Calculated properties

formula & space group & functional & result \\
\hline
BBr$_{2}$O$_{3}$RbZn$_{2}$ & R32 & DFT-r2SCAN & CBM effective mass 0.45 m_0 \\
beta-tellurium(I) iodide & C2/m & r2SCAN+rVV10 & hydrostatic pressure coefficient of the energy gap -62.3 meV/GPa; calculated hydrostatic deformation potential of the gap (dE_g/dlnV) 0.90 eV; calculated V(∂E$_{g}$^dir/∂V) -0.41 eV; bulk modulus 14.4 GPa \\
Cu2InSeS2 & Cc & DFT-r2SCAN & elastic stiffness constant C$_{44}$ 17.4 GPa; elastic stiffness constant C$_{55}$ 21.4 GPa; elastic stiffness constant C$_{66}$ 27.6 GPa; elastic stiffness constant C$_{15}$ 11.0 GPa; elastic stiffness constant C$_{25}$ -10.1 GPa; elastic stiffness constant C$_{35}$ 1.4 GPa \\
Al$_{4}$Co$_{3}$ & R$\bar{3}$m & DFT-r2SCAN & ρ × λ (worst axis) 19.7 ×10⁻¹⁶ Ω m²; degree of spin polarization of the current 81 % \\
MnRh$_{6}$Zn & P4/mmm & DFT-r2SCAN & Mn–Rh nearest-neighbor distance 2.68 Å; NN Rh–Rh separation 2.68 Å; Rh–Zn nearest-neighbor distance 2.69 Å \\
CuLiTe$_{3}$U & P2$_{1}$/m & r2SCAN+rVV10 & average atomic basin volume of lithium from Bader analysis 4.0 Å³; average atomic basin volume of copper from Bader analysis 14.0 Å³; average atomic basin volume of uranium from Bader analysis 22.6 Å³; average atomic basin volume of tellurium from Bader analysis 38.6 Å³ \\
Ir$_{5}$Ru & P4/mmm & DFT-r2SCAN & Ru 4d projected DOS at the Fermi level (states/eV per Ru atom) 0.97; Ir 5d projected DOS at the Fermi level (states/eV per Ir atom) 0.79 \\
Y2Co2Te & P63/mmc & DFT-r2SCAN & unscreened Drude plasma energy 2.22 eV; lowest of the three principal unscreened plasma energies 0.36 eV; energy of the lowest-lying plasmon 14.55 eV; solar absorptance at zero transmittance 56 %; visible light transmission (VLT) through a 10 nm film 31 %; hyperbolic window width 0.28 eV \\
MgHf2Zr & P4/mmm & DFT-r2SCAN & imaginary part of the interband dielectric function at 0.5 eV 63; imaginary part of the interband dielectric function at 0.75 eV 45; imaginary part of the interband dielectric function at 1 eV 41; imaginary part of the interband dielectric function at 1.25 eV 39; imaginary part of the interband dielectric function at 1.5 eV 35; imaginary part of the interband dielectric function at 2 eV 19 \\
ErV2Ga4 & I4/mmm & DFT-r2SCAN & average atomic basin volume of erbium from Bader analysis 15.6 Å³; average atomic basin volume of vanadium from Bader analysis 12.6 Å³; average atomic basin volume of gallium from Bader analysis 18.4 Å³ \\
C$_{7}$H$_{7}$BO$_{3}$ & Cc & r2SCAN+rVV10 & CBM effective mass 7.50 m_0 \\
HfLaPd$_{2}$ & P4/mmm & DFT-r2SCAN & mean atomic volume 21.2 Å3/atom \\
B$_{4}$TiV & Immm & DFT-r2SCAN & unscreened Drude plasma energy 5.45 eV; lowest of the three principal unscreened plasma energies 4.91 eV; energy of the lowest-lying plasmon 11.47 eV; −ε$_{1}$/ε$_{2}$ at 633 nm 0.00; solar absorptance at zero transmittance 41 %; visible light transmission (VLT) through a 10 nm film 22 % \\
caesium hexatantalate & I4/m & DFT-r2SCAN & average atomic basin volume of cesium from Bader analysis 38.2 Å³; average atomic basin volume of tantalum from Bader analysis 9.5 Å³; average atomic basin volume of oxygen from Bader analysis 16.6 Å³ \\
C$_{12}$H$_{17}$Cl$_{2}$NO$_{4}$ & P$\bar{1}$ & DFT-HSE06 & calculated band gap 2.14 eV \\
PaRb$_{2}$Te$_{4}$Y & P2/m & r2SCAN+rVV10 & abs(m$_{spin}$) on Pa (SOC) 1.35 Bohr magnetons \\
K$_{2}$Se$_{6}$UY$_{2}$ & C2/m & r2SCAN+rVV10 & E$_{form}$ -1.90 eV/atom \\
CoCuF$_{4}$ & I4/mcm & r2SCAN+U & m*$_{DOS}$ (electrons) 6.0 m_0; conduction band effective density of states N$_{c}$ at room temperature 3.7e+20 cm^-3; energy separation to the next conduction band of the same spin 0.00 eV; energy distance to the bottom of the conduction band of opposite spin 2.46 eV; m$_{h}$ 18 m_0; m$_{h}$* (DOS) 13 m_0 \\
HfMo$_{2}$Nb & P4/mmm & DFT-r2SCAN & Hf 5d projected DOS at the Fermi level (states/eV per Hf atom) 0.78; Nb 4d projected DOS at the Fermi level (states/eV per Nb atom) 0.64; Mo 4d projected DOS at the Fermi level (states/eV per Mo atom) 1.24 \\
Sr2Cu4GeAs3 & P-4m2 & DFT-r2SCAN & ⟨ε$_{2}$^inter⟩ (800–2500 nm) 26 \\
AlGe$_{2}$Y$_{3}$ & Pnma & DFT-r2SCAN & spontaneous magnetization 0.041 T; spin polarization at E$_{F}$ 19 % \\
BaCaGa$_{2}$Zn$_{2}$ & P$\bar{3}$m1 & DFT-r2SCAN & electric field gradient (EFG) V$_{zz}$ at gallium nuclei 8.06 ×10²¹ V/m²; η$_{Q}$(Ga) 0.00; absolute value of the nuclear quadrupole coupling constant of gallium 33.3 MHz; highest NQR transition frequency for Ga 16.7 MHz \\
Mg2TiRh4Sn & P4/mmm & DFT-r2SCAN & imaginary part of the interband dielectric function at 3 eV 18; imaginary part of the interband dielectric function at 5 eV 8.8 \\
Cl$_{2}$Cs$_{2}$F$_{4}$W & C2/m & DFT-HSE06 & calculated band gap 2.51 eV \\
Cs$_{3}$Te$_{6}$TmY$_{2}$ & C2/m & r2SCAN+rVV10 & m$_{h}$* (∥ b) 0.38 m_0; hole eff. mass (a direction) 0.38 m_0; effective mass of holes along c* 2.8 m_0 \\
B$_{2}$La$_{3}$N$_{3}$Pd$_{2}$ & I4/mmm & DFT-r2SCAN & ρ × λ (worst axis) 31.1 ×10⁻¹⁶ Ω m² \\
GeMgS$_{3}$ & C2/m & DFT-HSE06 & calculated band gap 2.72 eV \\
AuCuSb$_{3}$ & P$\bar{6}$c2 & DFT-r2SCAN & electronic DOS at the Fermi energy 0.41 per eV per atom \\
Ag$_{2}$Mg$_{2}$Zr$_{3}$ & Cmmm & DFT-r2SCAN & electric field gradient (EFG) V$_{zz}$ at magnesium nuclei -0.48 ×10²¹ V/m²; η$_{Q}$(Mg) 0.43; absolute value of the nuclear quadrupole coupling constant of magnesium 2.29 MHz; highest NQR transition frequency for Mg 0.664 MHz; electric field gradient (EFG) V$_{zz}$ at silver nuclei 1.41 ×10²¹ V/m²; η$_{Q}$(Ag) 0.23 \\
AuSc$_{2}$Si$_{3}$ & Fmmm & DFT-r2SCAN & unscreened Drude plasma energy 2.83 eV; lowest of the three principal unscreened plasma energies 2.65 eV; energy of the lowest-lying plasmon 16.39 eV; solar absorptance at zero transmittance 47 %; visible light transmission (VLT) through a 10 nm film 21 %; hyperbolic window width 0.00 eV \\
CaBi2GaO6 & R3 & DFT-r2SCAN & m*$_{DOS}$ (electrons) 0.93 m_0; conduction band effective density of states N$_{c}$ at room temperature 2.3e+19 cm^-3; energy separation to the next conduction band of the same spin 3.60 eV; energy distance to the bottom of the conduction band of opposite spin 3.20 eV; m$_{h}$ 8.1 m_0; m$_{h}$* (DOS) 11 m_0 \\
Ra2OIF & C2/m & r2SCAN+rVV10 & calculated minimum vertical band gap in the presence of SOC 3.04 eV \\